First-principles data

According to r2SCAN, PdCuAu (I4mm, no. 107) has an energy of formation of -0.12 eV per atom.
At the r2SCAN level, RhPtZn$_{6}$ (Fmmm, no. 69) shows a states at Fermi level with spin-orbit coupling of 0.32 per eV per atom and a cohesive energy with spin-orbit coupling of 2.71 eV/atom.
According to r2SCAN, FePd$_{12}$Cu$_{6}$ (R$\bar{3}$, no. 148) has an electrons per atom (filled shells, Fe 3d) of 6.3, a band centre from the Fermi level (filled shells, Fe 3d) of -4.10 eV, an electrons per atom (filled shells, Pd 4d) of 9.4, a band centre from the Fermi level (filled shells, Pd 4d) of -2.69 eV, an electrons per atom (filled shells, Cu 3d) of 9.8 and a band centre from the Fermi level (filled shells, Cu 3d) of -2.15 eV.
At the r2SCAN level, Au$_{4}$SiSb (P$\bar{1}$, no. 2) shows a nearest neighbours (Au–Si) of 2.48 Å and a nearest neighbours (Au–Sb) of 2.75 Å.
At the r2SCAN level, AlB2-type scandium diboride shows an electrons per atom (filled shells, Sc 3d) of 1.8, a band centre from the Fermi level (filled shells, Sc 3d) of -2.65 eV, an electrons per atom (filled shells, B 2p) of 2.6 and a band centre from the Fermi level (filled shells, B 2p) of -3.62 eV.
According to r2SCAN, MgZr2As2 (P4/mbm) has a mean Bader charge (Mg) of 1.24 e, a mean Bader charge (Zr) of 1.30 e and a mean Bader charge (As) of -1.92 e.
According to r2SCAN, CrMnRhZn (F$\bar{4}$3m, no. 216) has an interband ε2 (3 eV) of 15 and an interband ε2 (5 eV) of 7.4.
At the r²SCAN+U level, Rb$_{2}$KCeCl$_{6}$ (P2$_{1}$/c, no. 14) shows an other spins edge below the valence band top of 2.32 eV and an other spins edge above the conduction band bottom of 0.83 eV.
At the r2SCAN level, Ag$_{2}$Zn$_{2}$Ga$_{3}$ (C2/m, no. 12) shows a field gradient Vzz (Ag) of -5.60 ×10²¹ V/m², a field gradient's asymmetry (Ag) of 0.16, a field gradient Vzz (Zn) of -4.12 ×10²¹ V/m², a field gradient's asymmetry (Zn) of 0.84, a quadrupole coupling size (Zn) of 12.2 MHz and a highest NQR line (Zn) of 3.30 MHz.
According to r2SCAN, Th$_{2}$Cd$_{3}$Sn$_{3}$ (Pmmm, no. 47) has an energy of formation of -0.37 eV per atom.
At the r2SCAN level, VMnRu$_{2}$ (P4/mmm, no. 123) shows a mean Bader charge (V) of 1.18 e, a mean Bader charge (Mn) of 0.67 e and a mean Bader charge (Ru) of -0.93 e.
According to r2SCAN, Hf$_{4}$FeAl (P4/mcc, no. 124) has a nearest neighbours (Hf–Fe) of 2.63 Å and a nearest neighbours (Al–Al) of 2.78 Å.
At the r2SCAN level, Pr$_{2}$SbO$_{5}$F (P2$_{1}$/c, no. 14) shows an energy of formation of -3.06 eV per atom.
At the r2SCAN level, Rb2LiGaF6 (R-3m) shows a mean Bader charge (Rb) of 0.91 e, a mean Bader charge (Li) of 0.92 e, a mean Bader charge (Ga) of 2.17 e and a mean Bader charge (F) of -0.82 e.
At the r²SCAN+rVV10 level, C$_{8}$H$_{6}$Cl$_{2}$Cu$_{2}$N$_{4}$ (P2$_{1}$/c, no. 14) shows a quadrupole coupling size (Cl) of 11.8 MHz and a highest NQR line (Cl) of 6.14 MHz.
According to r²SCAN+U, iron orthogermanate (Fe$_{2}$GeO$_{4}$) (I4$_{1}$/a, no. 88) has a mean Bader charge (Fe) of 1.48 e, a mean Bader charge (Ge) of 2.42 e and a mean Bader charge (O) of -1.35 e.
According to r2SCAN, MgGe(SO$_{4}$)$_{3}$ (R3c, no. 161) has an elastic constant (C11) of 112 GPa, an elastic constant (C12) of 31.3 GPa, an elastic constant (C13) of 87.6 GPa, an elastic constant (C33) of 151 GPa, an elastic constant (C44) of 60.6 GPa and an elastic constant (C14) of -16.4 GPa.
According to r²SCAN+rVV10, UBrCl$_{2}$ (Cmcm, no. 63) has an energy of formation of -2.15 eV per atom. In experiments on UBrCl2 (phase not stated), the formation enthalpy is -812.1 kJ/mol (single crystal, 298.15 K, solution calorimetry).
According to r2SCAN, ScMg$_{2}$Ag (F$\bar{4}$3m, no. 216) has a unscreened plasma energy of free electrons of 3.89 eV, a lowest plasmon of 11.63 eV, a plasmonic quality −ε1/ε2 at 633 nm of 0.19, a sunlight absorbed by an opaque piece of 42 %, a daylight through a 10 nm film of 35 % and a mean interband ε2 from 800 to 2500 nm of 39.
At the r²SCAN shifted to the HSE06 gap level, NaLi$_{2}$CuH$_{4}$ (I$\bar{4}$2m, no. 121) shows a refractive index at long wavelengths of 1.98, an electronic permittivity of 3.92, a refractive index at 589 nm of 2.07, a birefringence at long wavelengths of 0.053, a birefringence at 589 nm of 0.066 and a Abbe number of 15.
At the r2SCAN level, manganese aluminum (MnAl) (Pmma, no. 51) shows a bulk modulus of 93 GPa.
At the r2SCAN level, Sc$_{6}$FeBi$_{2}$ (P$\bar{6}$2m, no. 189) shows a states at the Fermi level per eV per atom of its element (Sc 3d) of 0.79, a states at the Fermi level per eV per atom of its element (Fe 3d) of 0.25, a states at the Fermi level per eV per atom of its element (Bi 6s) of 0.007 and a states at the Fermi level per eV per atom of its element (Bi 6p) of 0.084.
At the r2SCAN level, Ag$_{3}$SnBr$_{2}$F$_{6}$ (C2/m, no. 12) shows a states at the Fermi level per eV per atom of its element (Ag 4d) of 0.71, a states at the Fermi level per eV per atom of its element (Sn 5s) of 0.003, a states at the Fermi level per eV per atom of its element (Sn 5p) of 0.009, a states at the Fermi level per eV per atom of its element (Br 4p) of 0.93 and a states at the Fermi level per eV per atom of its element (F 2p) of 0.063.
According to r²SCAN+rVV10, RbTlHfS3 (P21/m) has a mean Bader charge (Rb) of 0.80 e, a mean Bader charge (Tl) of 0.56 e, a mean Bader charge (Hf) of 2.25 e and a mean Bader charge (S) of -1.21 e.
At the r2SCAN level, Mg4Pd5Ga (P4/mmm) shows a nearest neighbours (Pd–Ga) of 2.62 Å and a nearest neighbours (Mg–Pd) of 2.73 Å.
According to r2SCAN, LaCu$_{2}$SnN (Cmcm, no. 63) has an electrons per atom (filled shells, Sn 5s) of 1.5, a band centre from the Fermi level (filled shells, Sn 5s) of -7.47 eV, an electrons per atom (filled shells, Sn 5p) of 3.0, a band centre from the Fermi level (filled shells, Sn 5p) of -2.74 eV, an electrons per atom (filled shells, N 2p) of 4.1 and a band centre from the Fermi level (filled shells, N 2p) of -3.14 eV.
According to r2SCAN, Zn$_{2}$AsCl (I$\bar{4}$2d, no. 122) has a mean Bader charge (Zn) of 0.73 e, a mean Bader charge (As) of -0.78 e and a mean Bader charge (Cl) of -0.68 e.
At the r²SCAN+U level, Bi$_{3}$CoO$_{7}$ (Ama2, no. 40) shows a volume of 13.2 Å³ per atom.
At the r²SCAN+U level, MnInF$_{4}$ (P$\bar{1}$, no. 2) shows a nearest neighbours (Mn–F) of 2.06 Å and a nearest neighbours (In–F) of 2.14 Å.
At the r2SCAN level, BaCu$_{2}$Al (P6$_{3}$/mmc, no. 194) shows a wavelength (dip in reflectance) of 420 nm and a reflectance (dip in reflectance) of 25 %.
According to r2SCAN, Y$_{2}$ZnAl$_{3}$ (Fmmm, no. 69) has a shear modulus of 61.7 GPa, a Young's modulus of 146 GPa, a Poisson ratio of 0.18, a density of 4.30 g/cm³, a hydrostatic bulk modulus of 73.5 GPa and a universal anisotropy index of 0.68.
At the r2SCAN level, ordered Ba$_{0.5}$Ca$_{0.5}$Au$_{2}$ (P6/mmm, no. 191) shows an elastic constant (C11) of 110 GPa, an elastic constant (C12) of 83.7 GPa, an elastic constant (C13) of 35.4 GPa, an elastic constant (C33) of 66.6 GPa and an elastic constant (C44) of 19.1 GPa.